DFT results

crystal  space group  theory  remark  calculated band gap [eV]
InAsO4  Cmcm  HSE06  -  3.5
Cu2Te2O5Cl2  P-4  HSE06  -  3.4
BaWS4  P21/c  HSE06  -  2.6
BaTlTeBr  R-3m  HSE06  -  2.4
Pb2In2Si2O9  Pna21  HSE06  -  4.5
CsZnPO4  Pna21  HSE06  -  6.0
C6H6Cl2CuN4  P-1  HSE06  -  3.2
In2Ca3As4  Pnnm  HSE06  -  0.9
Nb5Ta6Sb  Immm  r2SCAN  -  0.0
YCe5N6  C2/m  HSE06  -  0.0
Y3O2F5  Pnma  HSE06  -  7.5
RbNaN2H4  Pnma  r2SCAN+rVV10  -  2.6
AlPt2Zr2  P4/mbm  r2SCAN  -  0.0
ZrMgN2  I4_1/amd  GW (G0W0 from r2SCAN)  -  1.7
BiIn2Te4  I4/m  HSE06  -  0.9
Dy2GeTaN5  Cmc2_1  HSE06  4f levels left out  1.1
C6H14ClNO  P2_1  HSE06  -  6.8
TiGa2F6  C2/m  HSE06  -  3.2
SrFeCmHfO6  F-43m  HSE06  -  3.7
PuNpSr2N4  P2/m  HSE06  -  0.8
TcRbBr5  C2/c  HSE06  -  1.4
La3NbO4S3  Pna21  HSE06  -  3.6
Na2ZnGeO4  Pc  GW (G0W0 from r2SCAN)  -  5.7
ErLa2Cs3Te6  C2/m  HSE06  4f levels left out  2.1